Calculated properties

HSE predicts that a neutral Rh interstitial in YRhPtSi2 (space group I-4m2) (25-atom cell) has an average DOS within approximately ±0.4 eV of the Fermi level of 0.343 states/eV per atom.

optB86b-vdW predicts that CaPd₁₂ (space group P6/mmm, no. 191) has an average DOS within approximately ±0.4 eV of the Fermi level of 1.436 states/eV per atom.

HSE gives a C dopant on a N site (site 2 of 4) in TaNb₄V₂N₇ (space group P6̄m2, no. 187) (with 14.3% carbon) a calculated energy separation between the highest filled and lowest empty states of 0.000 eV.

r²SCAN gives a Si dopant on an Al site (site 1 of 5) in NiAg₄Al₅ (space group Pm, no. 6) (1 of 20 replaced) an average DOS within approximately ±0.4 eV of the Fermi level of 0.270 states/eV per atom.

GGA-PBEsol gives a neutral V-on-Sc antisite in ScVO4 (space group P2/c) (48-atom cell, from the pure elements) an E_f of 3.84 eV.

HSE12s predicts that Ag₇Al₃ (space group P1̄, no. 2) has an average DOS within approximately ±0.4 eV of the Fermi level of 0.231 states/eV per atom.

r²SCAN gives Mg₈Ru₄Al₃In (space group Imm2, no. 44) an atomic volume of 17.9 Å³ per atom.

PET-OMat-S (machine-learned potential) predicts that CrRh₂Co (space group I4/mmm, no. 139) has an arithmetic mean of the Voigt and Reuss shear moduli of 124.4 GPa, a VRH-averaged elastic modulus E of 278.0 GPa, a C11 of 223.3 GPa, a C12 of 63.21 GPa, a C13 of 66.97 GPa and a C33 of 251.4 GPa.

r²SCAN predicts that a neutral Ge vacancy (site 2 of 4) in Pt3Ni5Ge5Si3 (space group Cm) (32-atom cell) has an average outward displacement of the defect's nearest neighbors of 0.056 Å and a maximum host-atom displacement of 0.140 Å.

BEEF-vdW gives the SrAuBi (110) surface (space group F4̄3m, no. 216) (7.5 Å thick) an E_vac − E_VBM of 4.04 eV.

HSE predicts that MgCd3HgSeTe4 (space group Cm) has an arithmetic mean of the Voigt and Reuss shear moduli of 14.84 GPa, a VRH-averaged elastic modulus E of 39.69 GPa, an energy of mixing ΔE_mix (reference states: Cd₄HgSeTe₄ and Mg₄HgSeTe₄, both in space group Imm2) of 5.258 meV per atom, an isotropic Poisson ratio (VRH) of 0.337, a longitudinal wave velocity of the polycrystalline aggregate of 3.265 km/s and a transverse sound velocity vt of the polycrystalline aggregate of 1.618 km/s.

LDA predicts that a neutral Se-on-In antisite defect (next to 4 Se) in CuIn₅S₄Se₄ (space group P4̄2m, no. 111) (28-site supercell, all Δμ = 0 relative to the elemental phases) (remark: doubtful: it includes the strain energy of another functional's geometry) has an E_f of 2.66 eV.

HSE gives the (110) surface of AlNbO4 (space group C2/c) (8.6 Å film) a surface formation energy of 1.46 J/m².

LDA gives the BaNi₂Ge (101̄0) surface (space group P6₃/mmc, no. 194) (7.1 Å thick) a calculated electronic band gap of 0.00 eV.

GGA-PBEsol gives an Au dopant on an Ag site (site 1 of 2) in Pt₃Ag₄ (space group R3, no. 146) (1 of 16 replaced) a substitution energy E_sub of -0.07 eV.

GGA-PBEsol gives the (110) surface of Y5RhAu4 (space group P4/mmm) (7.5 Å film) a surface formation energy of 1.13 J/m².